First-principles data

## TiSnTeSSe2 (P1)
MACE-MPA-0 (machine-learned potential) results
highest zone-centre vibration of the computed cell: 351.3 cm⁻¹
energy of mixing from TiSnS2Se2 and TiSnTe2Se2 in the C2 structure: -4.456 meV/atom

## Ga2Al2P3As (Fmm2)
r2SCAN meta-GGA results
highest zone-centre vibration of the computed cell: 436.4 cm⁻¹